Simulation summary

With HSE06 hybrid DFT, we obtain for RbLa2CuS6 (C2/m) a calculated band gap of 1.55 eV.
Calculations on KCuO (Cmcm) with HSE06 hybrid DFT yield a calculated band gap of 2.56 eV.
With r2SCAN meta-GGA, we obtain for NaSr2BrO6 (C2/m) a calculated band gap of 1.89 eV.
With DFT (PBE), we obtain for CsLi4Cl5 (F-43m) a calculated band gap of 4.23 eV.
With DFT (PBE), we obtain for Ti5Rh3 (Im-3m) a calculated band gap of 0.00 eV.
Calculations on K2FeSe2 (Ibam) with HSE06 hybrid DFT yield a calculated band gap of 2.98 eV.
Calculations on Li2CN2 (I4/mmm) with HSE06 hybrid DFT yield a calculated band gap of 4.87 eV.
With G0W0 with spin-orbit coupling, we obtain for TlMgF3 fluoroperovskite a calculated band gap of 6.82 eV.